Simulation summary

Fe6ZrGe6 [P6/mmm] was studied in r²SCAN, where its enthalpy of formation equals -0.21 eV per atom.
Within r²SCAN, wolframite-type NbFeO4 is found to have an enthalpy of formation of -2.39 eV per atom.
chalcopyrite AlCuTe2 was studied in HSE06+D3, where its enthalpy of formation equals -0.41 eV per atom.
Within r2SCAN+rVV10, HfEuF7 [P21/m] is found to have an enthalpy of formation of -4.04 eV per atom.
LuAuIn [P-62m] was studied in r²SCAN, where its enthalpy of formation equals -0.80 eV per atom.
Within r²SCAN, Mo5Nb [Cmmm] is found to have an enthalpy of formation of -0.06 eV per atom.
Within r²SCAN, HgP [C2/m] is found to have an enthalpy of formation of 0.08 eV per atom.
Cr3Al2CuS8 [R3m] was studied in r²SCAN, where its enthalpy of formation equals -1.10 eV per atom.
C6H14N4 [C2/c] was studied in r2SCAN+rVV10, where its enthalpy of formation equals -0.07 eV per atom.
GaNiLa2 [P21/m] was studied in r²SCAN, where its enthalpy of formation equals -0.47 eV per atom.
Sc7Ge2Te2 [Imm2] was studied in PBEsol, where its enthalpy of formation equals -0.88 eV per atom.
Within HSE06+D3, InScS3 [Cmc21] is found to have an enthalpy of formation of -1.42 eV per atom.
TlNbTi2 [P4/mmm] was studied in r²SCAN, where its enthalpy of formation equals -0.06 eV per atom.
Within r2SCAN+rVV10, LiClO4·3H2O [P63mc] is found to have an enthalpy of formation of -0.94 eV per atom. As measured, it has a formation enthalpy of -1298 kJ/mol for LiClO4(H2O)3 (hexagonal).
Sn2Co21B6 [Fm-3m] was studied in r²SCAN, where its enthalpy of formation equals -0.08 eV per atom.
Within r²SCAN, TiIn2O5 [Pnma] is found to have an enthalpy of formation of -2.40 eV per atom.
Within r2SCAN+U, LiMo2O4 [Imma] is found to have an enthalpy of formation of -2.02 eV per atom.
SnPr2Si2S8 [Cc] was studied in r²SCAN, where its enthalpy of formation equals -1.39 eV per atom.
Within r2SCAN+rVV10, P4N4F8 [P21/c] is found to have an enthalpy of formation of -1.96 eV per atom.
RhFeCa2O6 [P21/c] was studied in r2SCAN+U, where its enthalpy of formation equals -2.12 eV per atom.
Within r2SCAN+U, MnMgCa3O6 [R-3c] is found to have an enthalpy of formation of -2.93 eV per atom.
Within r2SCAN+rVV10, Pb2GeTeSe2 [P3m1] is found to have an enthalpy of formation of -0.43 eV per atom.
GaFeGe [Fddd] was studied in r²SCAN, where its enthalpy of formation equals 0.03 eV per atom.
Within r²SCAN, TaPt8 [I4/mmm] is found to have an enthalpy of formation of -0.45 eV per atom.
In4Ge3O12 [P-1] was studied in r2SCAN+rVV10, where its enthalpy of formation equals -1.82 eV per atom.
Within r²SCAN, NiCoLaAs2 [P4/nmm] is found to have an enthalpy of formation of -0.83 eV per atom.
Within r2SCAN+rVV10, Ac2Ge2Te [R-3m] is found to have an enthalpy of formation of -1.21 eV per atom.
Within HSE06, Al2CuAgSe4 [I-42m] is found to have an enthalpy of formation of -0.76 eV per atom.
Within r2SCAN+U, LiMo8O44P8 [P-1] is found to have an enthalpy of formation of -2.17 eV per atom.
Within r²SCAN, Ta2NiO6 [P42/mnm] is found to have an enthalpy of formation of -2.69 eV per atom.
Ti3NbIn2N2 [P3m1] was studied in r²SCAN, where its enthalpy of formation equals -1.09 eV per atom.
MnN [F-43m] was studied in r²SCAN, where its enthalpy of formation equals -0.44 eV per atom.